r2SCAN with HSE06 band edges gives the Va<sub>Ge</sub> defect in Al1 Ge1 Li1 (space group F-43m) (growth conditions most conducive to defect formation) (remark: further charges may be stable) an E<sub>f</sub>(q = +2, E<sub>F</sub> = E<sub>VBM</sub>) of 2.61 eV, an E<sub>f</sub>(q = +1, E<sub>F</sub> = E<sub>VBM</sub>) of 2.46 eV and an E<sub>f</sub>(q = 0, E<sub>F</sub> = E<sub>VBM</sub>) of 2.67 eV.

r2SCAN with HSE06 band edges gives the Li<sub>Zn</sub> defect in B6 O13 Zn4 (space group I-43m) (growth conditions most conducive to defect formation) (remark: further charges may be stable) an E<sub>f</sub>(q = 0, E<sub>F</sub> = E<sub>VBM</sub>) of 1.36 eV and an E<sub>f</sub>(q = -1, E<sub>F</sub> = E<sub>VBM</sub>) of 2.97 eV.

r2SCAN with HSE06 band edges gives the O<sub>Sb</sub> defect in Au3 Sb4 Y3 (space group I-43d) (growth conditions most conducive to defect formation) (remark: further charges may be stable) an E<sub>f</sub>(q = +1, E<sub>F</sub> = E<sub>VBM</sub>) of 3.25 eV, an E<sub>f</sub>(q = 0, E<sub>F</sub> = E<sub>VBM</sub>) of 3.81 eV, an E<sub>f</sub>(q = -1, E<sub>F</sub> = E<sub>VBM</sub>) of 4.26 eV, an E<sub>f</sub>(q = -2, E<sub>F</sub> = E<sub>VBM</sub>) of 5.02 eV and an E<sub>f</sub>(q = -3, E<sub>F</sub> = E<sub>VBM</sub>) of 5.92 eV.

r2SCAN with HSE06 band edges gives interstitial S in Zn4Se3S (space group R3m) (in the growth that favours it most) an E<sub>f</sub>(q = +2, E<sub>F</sub> = E<sub>VBM</sub>) of 2.33 eV, an E<sub>f</sub>(q = +1, E<sub>F</sub> = E<sub>VBM</sub>) of 1.82 eV, an E<sub>f</sub>(q = 0, E<sub>F</sub> = E<sub>VBM</sub>) of 2.12 eV, an E<sub>f</sub>(q = -1, E<sub>F</sub> = E<sub>VBM</sub>) of 5.01 eV and an E<sub>f</sub>(q = -2, E<sub>F</sub> = E<sub>VBM</sub>) of 6.71 eV.